Simulation summary

Formula, System, Theory, Remark, Result
substitutional H at the O site in an amorphous HfO2 stack between TiN(001) electrodes with 5.2 extra O/nm², "2.6 Å from the outermost atomic plane of the electrode at interface 1, coordinated by 1 Hf and 1 Ti, 8.6×10¹³ cm⁻²", DFT-PBEsol, one site in one model; the defect moves or rebonds away from this site, Bader electron transfer from the defect to the electrode 1.07; Q_Bader(H) 0.59 e
"substitutional La on the Zr site in the TiN(001)/m-ZrO2(010)/TiN(001) MIM stack, O-rich by 5.5 per nm²", "2.8 Å from the electrode's outermost atomic layer at interface 1, bonded to 7 O, 9.2×10¹³ cm⁻²", DFT-r2SCAN, one site in one model, "Bader electron transfer from the defect to the electrode -0.21; shortest bond length of the La atom, to O 2.22 angstrom; Q_Bader(La) 2.15 e"
oxygen vacancy defect in an amorphous Al2O3 capacitor with top and bottom Mo(110) electrodes, "amorphous Al2O3 region, 8.9 Å away from the last atomic plane of the electrode at interface 1, bonded to 3×Al, 8.9×10¹³ cm⁻²", LAK, one site in one model; unstable Bader basins, Bader electron transfer from the defect to the electrode -0.05
Al_Hf defect in an MIM stack of orthorhombic Hf0.5Zr0.5O2 between TiN(111) electrodes with an excess of 5.6 O/nm², "defect density 6.3×10¹³ cm⁻², site with O coordination number 7 in orthorhombic-phase Hf0.5Zr0.5O2, 3.1 Å from the outer plane of the electrode at interface 1", DFT-HSE06, one site in one model; run without spin, Bader electron transfer from the defect to the electrode -0.43; Q_Bader(Al) 2.57 e